scalar-relativistic r2SCAN run on an isolated pair of neutral Cu and Os atoms, lowest electronic state found finished: relative energy E_rel of the second-lowest vs. the lowest electronic configuration found at 2 Å = 0.02 eV, relative energy E_rel of the second-lowest vs. the lowest electronic configuration found at 2.2 Å = 0.01 eV